Calculated properties

[LC-ωPBE-D3(BJ)/SMD//B3LYP-D4] Si-N bond breaking by aqueous NH4⁺/HF2⁻ etchant in the Si nitride model cluster Si(NHSiH3)F2-NHSiH3, 1 M pre-complexed etchant, +3 explicit H2O, associative route (remark: this method missed its lab check): G(INT3, adduct) − G(separated reactants) at 25 °C = -27.3 kJ mol⁻¹, ΔG(separated reactants → adduct Int4) at 25 °C = -28.5 kJ mol⁻¹, ΔG(isolated reactants → Si–N cleavage TS4) at 25 °C = -10.0 kJ mol⁻¹, G_rel of the product complex (25 °C, reference: infinitely separated reactants) = -34.3 kJ mol⁻¹
[ωB97M-V/C-PCM//B3LYP-D4] the aqueous cleavage of the Zr-O bond of Zr(OH)3-OZr(OH)3 (a cluster model of ZrO2) by H3PO4, 2 further explicit waters, etchant at 1 mol/L, a path on which the metal first binds the new group (remark: this method missed its lab check; includes the metal's uptake of water; the metal may hold too few waters; forms with a further bridge, which can be much lower, were left out): Gibbs energy ΔG at 25 °C of the third intermediate referenced to the separated reactants (uncleaved bond, new ligand other than water at the metal centre) = -180.6 kJ mol⁻¹, ΔG(isolated reactants → Zr–O cleavage TS4) at 25 °C = -109.7 kJ mol⁻¹, G_rel of the product complex (25 °C, reference: infinitely separated reactants) = -109.7 kJ mol⁻¹
[LC-ωPBE-D3(BJ)/SMD//B3LYP-D4] the aqueous cleavage of the Si-O bond of SiF3-OZr(OH)3 (a cluster model of a silicate of Zr) by water, 3 further explicit waters, in pure water, associative path (remark: this method missed its lab check; includes the metal's uptake of water; the metal may hold too few waters; forms with a further bridge, which can be much lower, were left out): G(INT3, adduct) − G(separated reactants) at 25 °C = -30.3 kJ mol⁻¹, ΔG(separated reactants → adduct Int4) at 25 °C = -25.0 kJ mol⁻¹, ΔG of TS5 (Si–O cleavage) vs. separated reactants at 25 °C = -1.9 kJ mol⁻¹, G_rel of the product complex (25 °C, reference: infinitely separated reactants) = -41.9 kJ mol⁻¹
[r2SCAN-D4/SMD//B3LYP-D4] reaction of the SiCN model cluster Si(CH3)(NH2)2-NHSiH3 with HF2⁻ and NH4⁺ in water that breaks the Si–N bond, 1 M pre-complexed etchant, +3 explicit H2O, associative route (remark: this method missed its lab check): G(INT3, adduct) − G(separated reactants) at 25 °C = -38.6 kJ mol⁻¹, Gibbs free energy change at 25 °C from the separated reactants to transition state 4 (H-transfer step) = -24.1 kJ mol⁻¹, ΔG(separated reactants → adduct Int4) at 25 °C = -20.2 kJ mol⁻¹, G_rel (TS5, H transfer, 25 °C, zero at separated reactants) = -9.5 kJ mol⁻¹, relative Gibbs energy of intermediate 5 (adduct, 25 °C, separated reactants = 0) = -7.9 kJ mol⁻¹, free energy of the sixth transition state (Si-N bond breaking) relative to the isolated reactants at 25 °C = -5.5 kJ mol⁻¹